Simulation summary

Q: What does optB88-vdW give for Ni4TaZrTe6 in No. 6?
A: The density of states N(E) averaged over approximately E_F ± 0.4 eV is 0.729 states/eV per atom.